Calculated properties

1. α-cristobalite SiO2(101) with 4.9 single silanols per nm², N atom (in a molecule with no bond to the surface; bonded to 3 C and Al) of intact adsorbed AlH3(NMe3), coverage 0.61 per nm²: PBEsol ΔSCF on r²SCAN+rVV10 geometries (remark: not checked against measurements) core-level N 1s binding-energy shift (relative to N bonded to 3 C and Al in gaseous AlH3(NMe3)) 0.15 eV
2. pristine α-Al$_2$O$_3$(0001), N atom (bonded to C and Ta) of intact adsorbed Ta(NtBu)(NEt2)3, θ = 0.73 nm⁻²: r²SCAN ΔSCF on r²SCAN+rVV10 geometries (remark: not checked against measurements; partly dissociated, with a bond stretched by over 18%) core-level N 1s binding-energy shift (relative to N bonded to C and Ta in gaseous Ta(NtBu)(NEt2)3) 0.69 eV, initial-state part of the N 1s shift (relative to N bonded to C and Ta in gaseous Ta(NtBu)(NEt2)3) 1.41 eV, final-state (screening) part of the N 1s shift (relative to N bonded to C and Ta in gaseous Ta(NtBu)(NEt2)3) -0.72 eV
3. bare, unpassivated (-111) surface of the monoclinic polymorph of HfO$_2$, N atom (in C8H24N4Ta; bonded to 2 C and Ta, and to Hf of the surface; one of 2 alike) of the adsorbed product of the step Ta(NMe2)5 → Ta(NMe2)4* + NMe2*, θ = 0.76 nm⁻²: HSE06 ΔSCF on r²SCAN+rVV10 geometries (remark: not checked against measurements; the product may have lower forms) N 1s binding energy shift with respect to N bonded to 2 C and Ta in gaseous pentakis(dimethylamido)tantalum, average of 5 such atoms 0.64 eV
4. wurtzite AlN (space group P63mc), Li on Al's site next to a vacancy of N, charge +1, atom: N with 3 Al at 1.81 to 1.84 Å and 1 Li at 1.92 Å, 1.9 Å from the defect: HSE06 ΔSCF on r²SCAN geometries (remark: such values missed their lab check) N 1s core-level binding energy shift from the defect-free crystal -0.87 eV
5. bare In0.5Ga0.5As(110), N atom (bonded to 2 C and Si) of intact adsorbed SiMe2(NMe2)2, coverage 0.69 per nm²: HSE06 ΔSCF on r²SCAN+rVV10 geometries (remark: not checked against measurements; the alloy is an ordered stand-in) N 1s CLS (ref.: N bonded to 2 C and 1 Si in BDMADMS gas) 0.00 eV
6. TiO$_2$(101) (anatase, clean surface), N atom (bonded to N and O) of intact adsorbed N2O, θ = 0.86 nm⁻²: HSE06 ΔSCF on r²SCAN+rVV10 geometries (remark: not checked against measurements; less sure, as electrons probably drifted into a level that the hole pulls down) core-level N 1s binding-energy shift (relative to N bonded to N and O in gaseous N2O) -1.08 eV
7. slab of GaN with SiO$_2$-covered polar faces, N atom (bonded to 4 Ga at 1.89 to 2.01 Å; 2.8 Å from the defect's centre; 1.4 Å into the GaN from the interface at the Ga face (0001) of GaN) at an O vacancy with added F (charge 0; spin moment 1 μB; 1.0 Å into the amorphous SiO2 from the interface at the Ga face (0001) of GaN) in a stack: r²SCAN ΔSCF on HSE06 geometries (remark: atoms' shifts narrowly missed their lab check; one small model of the interface; the mean of any spin-split line) N 1s core-level shift (CLS) from the mean binding energy inside the GaN in the absence of the defect -0.22 eV
8. amorphous HfO$_2$ sandwiched between TiN(001) electrodes, N atom (bonded to 6 Ti at 2.05 to 2.20 Å; bonded to the added Ti; in the electrode's outer plane) at Ti on Hf's site (2.1 Å into the amorphous HfO2 from the electrode's outer plane) in a stack: LAK ΔSCF on r²SCAN geometries (remark: atoms' shifts narrowly missed their lab check; one small model of the interface; the stack has a lower, rebuilt form) ΔBE (N 1s, same atom, with defect minus without) 0.12 eV
9. nitrogen-containing SiO$_2$ on the ±(0001) surfaces of 4H-SiC, N atom (bonded to 3 Si at 1.72 to 1.73 Å; 4.5 Å from the defect's centre; 1.0 Å into the amorphous SiO2 from the interface at the Si face (0001) of 4H-SiC) at an O vacancy (charge 0; 3.9 Å into the amorphous SiO2 from the interface at the Si face (0001) of 4H-SiC) in a stack: HSE06 ΔSCF (remark: atoms' shifts narrowly missed their lab check; one small model of the interface) ΔBE (N 1s, same atom, with defect minus without) -0.03 eV
10. TiN(111)/Hf$_{0.5}$Zr$_{0.5}$O$_2$ (orthorhombic)/TiN(111) + 5.6 O/nm², N atom (bonded to 5 Ti at 1.98 to 2.12 Å; 2.2 Å from the defect's centre; 1.0 Å into the electrode from the electrode's outer plane that the polarization points towards) at a Ti vacancy (2.3 Å into the electrode from the electrode's outer plane that the polarization points towards) in a stack: r²SCAN ΔSCF (remark: atoms' shifts narrowly missed their lab check; one small model of the interface; the oxide has a head-to-head domain wall) ΔBE (N 1s, same atom, with defect minus without) -0.63 eV
11. wurtzite GaN, complex of Sc at the Ga position and the H interstitial, charge -1, atom: N with 3 Ga at 1.90 to 1.95 Å and 1 Sc at 2.08 Å, 2.1 Å from the defect: HSE06 ΔSCF on r²SCAN geometries (remark: such values missed their lab check) N 1s core-level binding energy shift from the defect-free crystal -1.11 eV
12. slab of GaN with Si$_3$N$_4$-covered polar faces, N atom (bonded to 3 Ga at 1.84 to 1.86 Å; 2.6 Å from the defect's centre; 0.9 Å into the GaN from the interface at the N face (000-1) of GaN) at interstitial H (charge -1; 1.0 Å into the amorphous Si3N4 from the interface at the N face (000-1) of GaN) in a stack: HSE06 ΔSCF (remark: atoms' shifts narrowly missed their lab check; one small model of the interface) N 1s core-level shift (CLS) from the mean binding energy inside the GaN in the absence of the defect -1.55 eV